First-principles data

compound; space group; case; method; remark; lowest stable charge [e]
Pb2ZrTiO6; R3m; Rh on Ti's site; HSE06; "a further charge may be stable; the carriers may be the host's own; a charge may not be stable"; -3
ordered Ga0.75Al0.25P; P-43m; Pd-for-Al substitution, ordered phase of the alloy; DD-RSH-CAM; a charge may not be stable; -3
ZrSiO4; I41/amd; Li on Si's site; HSE06; -; -3
B-Nb2O5; C2/c; Co on Nb's site; DD-RSH-CAM; "a further charge may be stable; this method missed its lab check"; -3
InAl3P4; P-43m; W on In's site, an ordered alloy; HSE06; -; -1
CN4Si2; Aea2; W-for-C substitution; DD-RSH-CAM; "a further charge may be stable; the carriers may be the host's own; a charge may not be stable"; -4
Al7BN8; Cm; interstitial Mn, an ordered alloy; DD-RSH-CAM; "a lower state may be missing; a further charge may be stable; the carriers may be the host's own; a charge may not be stable; this method missed its lab check"; -3
FeSi-type RuSi; -; interstitial Pd atom; DD-RSH-CAM; "a lower state may be missing; a charge may not be stable; a further charge may be stable; this method missed its lab check"; -1